Simulation summary

DFT-r2SCAN run on L12 ScAl3 [Pm-3m, No. 221] finished: ρ = 3.07 g cm⁻³, ΔE vs. competing phases = -81 meV atom⁻¹, cohesive energy (E_coh) = 4.18 eV per atom, density of states at the Fermi energy = 0.30 per eV per atom [measured: density 3.032 g/cm³ (X-ray density)]
DFT-r2SCAN run on CoTi7(CO3)16 [P-1] (remark: the magnetic order is undecided) finished: magnetization M = 0.07 μB/atom